When an iridium substitutional on strontium (6-fold site) in O$_5$SiSr$_3$ in P4/ncc (substitution level 1/12) is calculated with DFT-PBEsol, the substitution energy is 7.7 eV. We ran AM05 on Cl substituting for Se (site 2 of 5) in Cd3Zn3Se5Te in P3m1 (1 in 15) (remark: doubtful: it includes the strain energy of another functional's geometry) and found that its substitution energy is 1.0 eV.